CsTi<sub>3</sub>InBi<sub>4</sub> (P6/mmm) | a learned potential, on slabs that it relaxed and DFT didn't | average surface energy of the equilibrium crystal shape from slabs relaxed with a machine-learned potential rather than DFT: 0.48 J/m² | fractional contribution of the dominant facet family to the Wulff surface area, using MLFF-relaxed rather than DFT-relaxed slabs: 51 % | flatness of the Wulff construction from slabs optimized with a machine-learned interatomic potential and not with DFT: 2.69 | Wulff shape elongation (MLIP-relaxed slabs, no DFT relaxation): 1 | sphericity of the equilibrium crystal shape from slabs relaxed with a machine-learning potential rather than DFT: 0.80
α-Hf | a learned potential, on slabs that it relaxed and DFT didn't | average surface energy of the equilibrium crystal shape from slabs relaxed with a machine-learned potential rather than DFT: 2.09 J/m² | fractional contribution of the dominant facet family to the Wulff surface area, using MLFF-relaxed rather than DFT-relaxed slabs: 45 % | flatness of the Wulff construction from slabs optimized with a machine-learned interatomic potential and not with DFT: 1 | Wulff shape elongation (MLIP-relaxed slabs, no DFT relaxation): 1.01 | sphericity of the equilibrium crystal shape from slabs relaxed with a machine-learning potential rather than DFT: 0.97
Ba<sub>3</sub>SiO<sub>5</sub> (I4/mcm), face: (0 0 1) | a learned potential, on slabs that it relaxed and DFT didn't | average surface energy of the equilibrium crystal shape from slabs relaxed with a machine-learned potential rather than DFT: 0.93 J/m² | fractional contribution of the dominant facet family to the Wulff surface area, using MLFF-relaxed rather than DFT-relaxed slabs: 42 % | flatness of the Wulff construction from slabs optimized with a machine-learned interatomic potential and not with DFT: 1 | Wulff shape elongation (MLIP-relaxed slabs, no DFT relaxation): 1.09 | sphericity of the equilibrium crystal shape from slabs relaxed with a machine-learning potential rather than DFT: 0.94 | proportion of the equilibrium habit covered by {001} faces, based on MLP-relaxed slabs without DFT re-relaxation: 0.00 %
NaLi5Au3Sn3 (P3m1) | a learned potential, on slabs that it relaxed and DFT didn't | average surface energy of the equilibrium crystal shape from slabs relaxed with a machine-learned potential rather than DFT: 0.51 J/m² | fractional contribution of the dominant facet family to the Wulff surface area, using MLFF-relaxed rather than DFT-relaxed slabs: 56 % | flatness of the Wulff construction from slabs optimized with a machine-learned interatomic potential and not with DFT: 2.5 | Wulff shape elongation (MLIP-relaxed slabs, no DFT relaxation): 1 | sphericity of the equilibrium crystal shape from slabs relaxed with a machine-learning potential rather than DFT: 0.76
Li2Ga2Ge2Si10Se2S (P-3m1) | a learned potential, on slabs that it relaxed and DFT didn't | average surface energy of the equilibrium crystal shape from slabs relaxed with a machine-learned potential rather than DFT: 0.36 J/m² | fractional contribution of the dominant facet family to the Wulff surface area, using MLFF-relaxed rather than DFT-relaxed slabs: 82 % | flatness of the Wulff construction from slabs optimized with a machine-learned interatomic potential and not with DFT: 7.91 | Wulff shape elongation (MLIP-relaxed slabs, no DFT relaxation): 1 | sphericity of the equilibrium crystal shape from slabs relaxed with a machine-learning potential rather than DFT: 0.49
W3SbSe5 (Cm) | a learned potential, on slabs that it relaxed and DFT didn't | average surface energy of the equilibrium crystal shape from slabs relaxed with a machine-learned potential rather than DFT: 0.45 J/m² | fractional contribution of the dominant facet family to the Wulff surface area, using MLFF-relaxed rather than DFT-relaxed slabs: 67 % | flatness of the Wulff construction from slabs optimized with a machine-learned interatomic potential and not with DFT: 5.01 | Wulff shape elongation (MLIP-relaxed slabs, no DFT relaxation): 1.11 | sphericity of the equilibrium crystal shape from slabs relaxed with a machine-learning potential rather than DFT: 0.61
Cs3Ga13As10 (P42/mmc) | a learned potential, on slabs that it relaxed and DFT didn't | average surface energy of the equilibrium crystal shape from slabs relaxed with a machine-learned potential rather than DFT: 0.65 J/m² | fractional contribution of the dominant facet family to the Wulff surface area, using MLFF-relaxed rather than DFT-relaxed slabs: 26 % | flatness of the Wulff construction from slabs optimized with a machine-learned interatomic potential and not with DFT: 1 | Wulff shape elongation (MLIP-relaxed slabs, no DFT relaxation): 1.02 | sphericity of the equilibrium crystal shape from slabs relaxed with a machine-learning potential rather than DFT: 0.96
TlIn<sub>3</sub>P<sub>4</sub> (P-43m) | a learned potential, on slabs that it relaxed and DFT didn't | average surface energy of the equilibrium crystal shape from slabs relaxed with a machine-learned potential rather than DFT: 0.85 J/m² | fractional contribution of the dominant facet family to the Wulff surface area, using MLFF-relaxed rather than DFT-relaxed slabs: 86 % | flatness of the Wulff construction from slabs optimized with a machine-learned interatomic potential and not with DFT: 1 | Wulff shape elongation (MLIP-relaxed slabs, no DFT relaxation): 1 | sphericity of the equilibrium crystal shape from slabs relaxed with a machine-learning potential rather than DFT: 0.93
TaS (P-6m2), face: (0 0 1) | a learned potential, on slabs that it relaxed and DFT didn't | average surface energy of the equilibrium crystal shape from slabs relaxed with a machine-learned potential rather than DFT: 1.06 J/m² | fractional contribution of the dominant facet family to the Wulff surface area, using MLFF-relaxed rather than DFT-relaxed slabs: 73 % | flatness of the Wulff construction from slabs optimized with a machine-learned interatomic potential and not with DFT: 1.02 | Wulff shape elongation (MLIP-relaxed slabs, no DFT relaxation): 1 | sphericity of the equilibrium crystal shape from slabs relaxed with a machine-learning potential rather than DFT: 0.93 | proportion of the equilibrium habit covered by {001} faces, based on MLP-relaxed slabs without DFT re-relaxation: 26 %
LiCuO<sub>2</sub> (P2<sub>1</sub>/c) | a learned potential, on slabs that it relaxed and DFT didn't | average surface energy of the equilibrium crystal shape from slabs relaxed with a machine-learned potential rather than DFT: 0.97 J/m² | fractional contribution of the dominant facet family to the Wulff surface area, using MLFF-relaxed rather than DFT-relaxed slabs: 34 % | flatness of the Wulff construction from slabs optimized with a machine-learned interatomic potential and not with DFT: 2.27 | Wulff shape elongation (MLIP-relaxed slabs, no DFT relaxation): 1.16 | sphericity of the equilibrium crystal shape from slabs relaxed with a machine-learning potential rather than DFT: 0.81
La<sub>5</sub>Ga<sub>12</sub> (R-3m), face: (0 0 1) | a learned potential, on slabs that it relaxed and DFT didn't | average surface energy of the equilibrium crystal shape from slabs relaxed with a machine-learned potential rather than DFT: 1.14 J/m² | fractional contribution of the dominant facet family to the Wulff surface area, using MLFF-relaxed rather than DFT-relaxed slabs: 33 % | flatness of the Wulff construction from slabs optimized with a machine-learned interatomic potential and not with DFT: 1.12 | Wulff shape elongation (MLIP-relaxed slabs, no DFT relaxation): 1 | sphericity of the equilibrium crystal shape from slabs relaxed with a machine-learning potential rather than DFT: 0.93
B3AsO6 (P212121) | a learned potential, on slabs that it relaxed and DFT didn't | average surface energy of the equilibrium crystal shape from slabs relaxed with a machine-learned potential rather than DFT: 0.22 J/m² | fractional contribution of the dominant facet family to the Wulff surface area, using MLFF-relaxed rather than DFT-relaxed slabs: 67 % | flatness of the Wulff construction from slabs optimized with a machine-learned interatomic potential and not with DFT: 1.44 | Wulff shape elongation (MLIP-relaxed slabs, no DFT relaxation): 1.94 | sphericity of the equilibrium crystal shape from slabs relaxed with a machine-learning potential rather than DFT: 0.75